crystal, symmetry, system, theory, remark, result
rhombohedral BaTiO3, R3m, W on Ba's site, r2SCAN, the spin is unsure, unpaired electron number in the q = +4 state 0.0; unpaired electron number in the q = +3 state 1; unpaired electron number in the q = +2 state 0.0; W local moment for q = +3 (PAW sphere) 0.81 Bohr magnetons
InAl3As4, P-43m, "Bi on In's site, an ordered alloy", r2SCAN, -, unpaired electron number in the q = +2 state 0.0; unpaired electron number in the q = +1 state 1; unpaired electron number in the q = 0 state 0.0; Bi local moment for q = +1 (PAW sphere) -0.01 Bohr magnetons
CuAu-ordered GaAlAs2, P-4m2, "Ce incorporated on the Al sublattice, alloy with an ordered atomic arrangement", r2SCAN, -, unpaired electron number in the q = +1 state 0.0; unpaired electron number in the q = 0 state 1; Ce local moment for q = 0 (PAW sphere) 0.96 Bohr magnetons
ZrSiO4, I41/amd, Cr on Zr's site, r2SCAN, -, unpaired electron number in the q = +2 state 0.0; unpaired electron number in the q = +1 state 1; unpaired electron number in the q = 0 state 2; unpaired electron number in the q = -1 state 3; unpaired electron number in the q = -2 state 4; Cr local moment for q = +1 (PAW sphere) 1.45 Bohr magnetons